Computed values

Q: What does r2SCAN meta-GGA give for CuMo<sub>2</sub>Pd [Pmm2]?
A: The density is 10.46 g/cm³, the energy above competing phases is 194 meV/atom, the cohesive energy is 4.68 eV/atom and the states at Fermi level is 0.59 per eV per atom.

Task: estimate the a learned potential, on a structure that the potential relaxed and DFT didn't result for CuNa<sub>4</sub>O<sub>3</sub> [Cm].
Answer: volume by a learned potential, on a structure that it relaxed and DFT didn't 13.24 Å³ per atom, formation energy by a learned potential, on a structure that it relaxed and DFT didn't -1.252 eV per atom and energy above rivals by a learned potential, on a structure that it relaxed and DFT didn't 73 meV per atom